Computed values

* methylated a-SiO2 representing SiOCH, with surface densities of 2.8 nm⁻² for Si-CH3 and 1.4 nm⁻² for OH, reaction Mo(MeCp)(CO)2(NO) → Mo(MeCp)(CO)(NO)* + CO (Mo(MeCp)(CO)2(NO) = dicarbonyl(methylcyclopentadienyl)(nitrosyl)molybdenum), 1.45 nm² cell: rev-vdW-DF2//r2SCAN+rVV10 (remark: r2SCAN+rVV10 missed its lab check on barriers; from a constrained structure, not a true saddle; one patch of a glass that a learned potential made; the slab may have a lower form) Ea from the adsorbed state 1.75 eV, ΔE‡ relative to the separated reactants 1.03 eV
* otherwise H-covered Si(001)-2×1 at ε∥ = +3.0%, reaction Cl* + H* → HCl(g) (recombinative desorption) at neighbouring atoms of two dimers in one row (Si-Cl and Si-H), 2.51 nm² cell: rev-vdW-DF2//r2SCAN+rVV10 (remark: r2SCAN+rVV10 missed its lab check on barriers) activation energy Ea 2.73 eV, reverse activation energy from the adsorbed products -0.12 eV, effective energy barrier including the desorption step (largest climb from any state to any later state) 3.05 eV
* a-HfO2 (6.7 OH/nm²), reaction PCl3 → PCl2* + Cl*, 1.19 nm² cell: r2SCAN+rVV10 (remark: this method missed its lab check on barriers; an unconfirmed saddle; one patch of a glass that a learned potential made; other bonds change too) Ea from the adsorbed state 0.32 eV, ΔE‡ relative to the separated reactants -0.47 eV
* NH2/NH-terminated β-Si3N4(10-10) (4.5 and 4.5 nm⁻², respectively), etch step (*N)2SiF2 + HF(g) + NH3(g) → (*N)SiF3 + *NH + NH3(g) (HF breaking the Si-N back bond, with NH3 as the proton's relay; once the site has reacted with 1 HF), 1.32 nm² cell: ωB97M-V//r2SCAN+rVV10 (remark: r2SCAN+rVV10 missed its lab check on barriers; a higher saddle may lie on the way; a lower path may exist; the saddle covers only part of the step) intrinsic activation energy (relative to the adsorbed reactant) 1.13 eV, saddle-point energy relative to the separated reactants -0.17 eV, reverse activation energy from the adsorbed products 1.24 eV
* H-covered Ge(001)-2×1, with its top layer of Si, reaction H* + H* → H2(g) (recombinative desorption) with one atom from each of two neighbouring top atoms that aren't dimerised (SiH-H and SiH-H), 2.56 nm² cell: rev-vdW-DF2//r2SCAN+rVV10 (remark: r2SCAN+rVV10 missed its lab check on barriers; a lower path may exist) activation energy Ea 2.56 eV, reverse activation energy from the adsorbed products 2.40 eV
* (2×1) Ge(100) with one hydrogen atom chemisorbed on each atom of the surface dimers, etch step (*Ge)2GeF2 + HF(g) + H2O(g) → (*Ge)GeF3 + *GeH + H2O(g) (HF breaking the Ge-Ge back bond, with H2O as the proton's relay; once the site has reacted with 1 HF), 1.28 nm² cell: HSE06-D3(BJ)//r2SCAN+rVV10 (remark: r2SCAN+rVV10 missed its lab check on barriers; a lower path may exist) energy barrier from the adsorbed reactants to the transition state 1.77 eV, saddle-point energy relative to the separated-reactant asymptote 0.91 eV, reverse activation energy relative to the adsorbed products 1.16 eV
* 4H-SiC(0001), with one H on each top Si atom, reaction Si-H* + MoOCl4 → Si-(MoOCl4·H)*, 0.98 nm² cell: rev-vdW-DF2//r2SCAN+rVV10 (remark: r2SCAN+rVV10 missed its lab check on barriers; an electron probably moves on adsorption; on the hexagonally stacked one of this polytype's two terraces) Ea from the adsorbed state 1.55 eV
* AlN(0001) with 3/4 ML NH2 and 1/4 ML NH3 on the top-layer Al atoms, reaction N-H* + Hf(MeCp)2Me(OMe) → N-Hf(MeCp)2(OMe)* + CH4 (Hf(MeCp)2Me(OMe) = methoxo(methyl)bis(methylcyclopentadienyl)hafnium), 1.00 nm² cell: rev-vdW-DF2//r2SCAN+rVV10 (remark: r2SCAN+rVV10 missed its lab check on barriers; an approximate top, which may be no true saddle; the polar slab has an unscreened field; the saddle may be that of another motion) Ea from the adsorbed state 2.11 eV, ΔE‡ relative to the separated reactants 1.39 eV
* pristine Mo(110), reaction Hf(OiPr)4 → C12H27HfO4* + H* (by C-H scission; Hf(OiPr)4 = tetraisopropoxohafnium), 1.54 nm² cell: optB88-vdW//r2SCAN+rVV10 (remark: r2SCAN+rVV10 missed its lab check on barriers) Ea from the adsorbed state 0.69 eV, ΔE‡ relative to the separated reactants -2.68 eV
* fluorinated (0001)-oriented alpha-phase Al2O3, fluorine areal density 10.2×10¹⁴ cm⁻², ligand transfer F* + AlCl(CH3)2 → CH3* + AlFCl(CH3), which hands CH3 to a top Al atom (originally bonded to 2 O and 2 F), 1.37 nm² cell: ωB97M-V//r2SCAN+rVV10 (remark: r2SCAN+rVV10 missed its lab check on barriers; a higher saddle may lie on the way; the starting site has a lower form) intrinsic activation energy (relative to the adsorbed reactant) 0.69 eV, saddle-point energy relative to the separated reactants -0.95 eV, reverse activation energy from the adsorbed products 0.50 eV, overall activation barrier including product desorption (maximum energy increase from any state to a subsequent one) 1.33 eV
* Ir(111) with a terrace Br coverage of 1.0 nm⁻², etch step *Ir + *Br → IrBr(g) (the Ir is an adatom, and takes Br from the terrace), 1.02 nm² cell: r2SCAN+rVV10 (remark: not checked against measurements) energy barrier 0.17 eV, reverse activation energy from the adsorbed products 0.49 eV
* otherwise H-covered GaN(0001), reaction OH* + H* → H2O(g) (recombinative desorption) at two neighbouring top atoms (Ga-OH and Ga-H), H on three top atoms in four, 1.05 nm² cell: r2SCAN+rVV10 (remark: this method missed its lab check on barriers) activation energy Ea 1.65 eV, reverse activation energy from the adsorbed products 0.05 eV, effective energy barrier including the desorption step (largest climb from any state to any later state) 2.84 eV